First-principles data

- baddeleyite (zirconia), Se substitutional on O (Se_O), charge +1, spin 1/2, on the O site with 3 Zr at a mean 2.09 Å, about C1 symmetry, nucleus: O with 3 Zr at 2.06 to 2.27 Å, 2.42 Å from the atom with the most spin: r2SCAN on HSE06 geometries (remark: this charge is never the stable one; in a test radical the isotropic part was over 25% off the all-electron value) isotropic ¹⁷O HFCC -56.3 MHz, anisotropic ¹⁷O hyperfine coupling constant b (A∥ = a + 2b) -36.0 MHz
- amorphous organosilicate dielectric (SiCOH) containing one -CH3 group per silicon atom (simulated as Si22C22O33H66), reaction Si-CH3 + H2S → Si-SH + CH4 of one molecule with one Si-CH3 bond, averaged over 3 representative bonds: r2SCAN on r2SCAN+rVV10 geometries (remark: barely checked against measurements; the glass is a bond-switching model; probably about 0.2 eV too low, to judge by coupled cluster on molecules) energy of the transition state with respect to the separated reactants (free molecule and glass) 2.59 eV, barrier to reaction from the molecule's energetically most favourable state beside the bond 2.56 eV
- Ge3≡Ge• dangling bond near the HfO2/Ge(001) interface, 0.7 Å into the Ge from interface 2, the lower (001) face of Ge against HfO2, total charge -1, reaction: Ge-H + H in a bond of the channel → bare Ge + H2: r2SCAN (remark: one path at one site in one model; the bonds that change differ from those named; not checked against measurements) activation energy of the forward reaction 0.71 eV, reverse energy barrier 1.53 eV, reaction energy -0.82 eV
- dried amorphous SiO2 substrate with exposed, strained silicon sites and 1.4 × 10¹⁴ free OH groups per cm², C atom (bonded to 2 H, C and Si) of intact adsorbed (3-aminopropyl)triethoxysilane, surface coverage 0.69 nm⁻²: r2SCAN+rVV10 (remark: one small patch, and a learned potential made the glass; the surface is metastable, as it has a lower form) minimum C–H bond length 1.09 angstrom, d_max(C–H) 1.10 angstrom, carbon–carbon bond length 1.53 angstrom, C–Si bond length 1.84 angstrom, vertical distance above the highest heavy atom of the adsorbate-free surface -0.1 angstrom